Simulation summary

[DFT (PBEsol)] Ni3AgCo2Sn2 [Pm]: lattice constant a = 4.649 Å, lattice constant b = 4.305 Å, lattice constant c = 5.314 Å, density = 9.981 g/cm³, mean distance to the nearest neighbour = 2.561 Å, mean distance from Co to its 12 nearest neighbours = 2.654 Å
[r2SCAN meta-GGA] Ag3In [P63/mmc]: lattice constant a = 5.944 Å, lattice constant c = 4.794 Å